formula & space group & functional & calculated minimum direct band gap [eV] \\
\hline
GeSi & #186 & DFT-HSE06 & 1.34 \\